Calculated properties

With PBEsol ΔSCF on r2SCAN+rVV10 geometries, we obtain for a surface Ti atom (bonded to 5 N and H, and to C of the adsorbate; 0.1 Å below the adsorbate-free surface's top heavy atom) beside the adsorbed product of the step AlMe2* → AlMe* + Me* (earlier: AlMe3 monomer dissociates at its bond to Me) on bare, unpassivated (100) TiN (coverage 0.86 × 10¹⁴ cm⁻²) (remark: its lab check passed, but had no case like this; the program warned about the relaxation's electronic state; the product may have lower forms) a core-level Ti 2p3/2 binding-energy shift (relative to the substrate's own line) of 0.16 eV.
Calculations on a surface Ti atom (bonded to H and 8 Si, and to Si of the adsorbate; level with the adsorbate-free surface's top heavy atom; one of 2 alike) beside intact adsorbed SiH3 on bare TiSi2 (001) substrate (C54 phase) (coverage 0.64 × 10¹⁴ cm⁻²) with r2SCAN ΔSCF on r2SCAN+rVV10 geometries (remark: its lab check passed, but had no case like this; the thin slab distorts; the surface is metastable, as it has a lower form) yield a core-level Ti 2p3/2 binding-energy shift (relative to the substrate's own line) of 0.56 eV, an initial-state part of the Ti 2p3/2 shift (relative to the substrate's own line) of 0.89 eV and a final-state (screening) part of the Ti 2p3/2 shift (relative to the substrate's own line) of -0.33 eV.
With PBEsol ΔSCF on r2SCAN+rVV10 geometries, we obtain for a surface Ti atom (bonded to 5 O, and to O of the adsorbate; 1.5 Å below the adsorbate-free surface's top heavy atom) beside the adsorbed product of the step O-H* + Ti(OMe)4 → O-Ti(OMe)3* + MeOH on hydroxylated anatase TiO2(001) surface (4.7 terminal OH/nm²) (coverage 0.78 × 10¹⁴ cm⁻²) (remark: its lab check passed, but had no case like this; the real surface's full reconstruction is left out; the product may have lower forms; less sure for a transition metal in a compound) a core-level Ti 2p3/2 binding-energy shift (relative to the substrate's own line) of -0.10 eV.